{"formula": "uncovered (0001) face of ruthenium", "case": "C atom (bonded to H, 2 C and Ru; one of 3 alike) of intact adsorbed (2,4-dimethylpentadienyl)(ethylcyclopentadienyl)ruthenium, coverage 0.99 per nm²", "xc": "r2SCAN ΔSCF on r2SCAN+rVV10 geometries", "remark": "not checked against measurements; partly dissociated, with a bond stretched by over 18%", "core-level C 1s binding-energy shift (relative to C bonded to H, 2 C and Ru in gaseous Ru(EtCp)(dmpd), 1.43, 1.43 and 2.18 Å from its heavy neighbours, after adding the adsorbate-free surface's work function) [eV]": -0.32, "initial-state part of the C 1s shift (relative to C bonded to H, 2 C and Ru in gaseous Ru(EtCp)(dmpd), 1.43, 1.43 and 2.18 Å from its heavy neighbours, after adding the adsorbate-free surface's work function) [eV]": 1.72, "final-state (screening) part of the C 1s shift (relative to C bonded to H, 2 C and Ru in gaseous Ru(EtCp)(dmpd), 1.43, 1.43 and 2.18 Å from its heavy neighbours, after adding the adsorbate-free surface's work function) [eV]": -2.04}
{"formula": "uncovered (111) face of copper", "case": "C atom (in C2H5Zn; bonded to 2 H, C and Zn) of reacted ZnEt2 (split into C2H5Zn (on Cu) and C2H5 (on Cu)), coverage 0.67 per nm²", "xc": "PBEsol ΔSCF on r2SCAN+rVV10 geometries", "remark": "not checked against measurements; other products may be lower", "core-level C 1s binding-energy shift (relative to C bonded to 2 H, C and Zn in gaseous ZnEt2, after adding the adsorbate-free surface's work function) [eV]": -1.37}
{"formula": "bare Mo(110)", "case": "C atom (in C6H18HfN3; bonded to 3 H and N; C-N 1.47 Å; one of 5 alike) of the adsorbed product of the step Hf(NMe2)4 → Hf(NMe2)3* + NMe2*, coverage 0.89 per nm²", "xc": "RPBE ΔSCF on r2SCAN+rVV10 geometries", "remark": "not checked against measurements; the product may have lower forms", "core-level C 1s binding-energy shift (relative to C bonded to 3 H and N in gaseous Hf(NMe2)4, after adding the adsorbate-free surface's work function) [eV]": -0.90}
{"formula": "beta-Si3N4 (0001) (clean surface)", "case": "C atom (bonded to 2 H, C and S) of intact adsorbed EtSH, coverage 0.67 per nm²", "xc": "r2SCAN ΔSCF on r2SCAN+rVV10 geometries", "remark": "not checked against measurements; the surface is metastable, as it has a lower form; at best metastable, as a reacted form is lower", "core-level C 1s binding-energy shift (relative to C bonded to 2 H, C and S in gaseous EtSH) [eV]": -0.12, "initial-state part of the C 1s shift (relative to C bonded to 2 H, C and S in gaseous EtSH) [eV]": 1.35, "final-state (screening) part of the C 1s shift (relative to C bonded to 2 H, C and S in gaseous EtSH) [eV]": -1.47}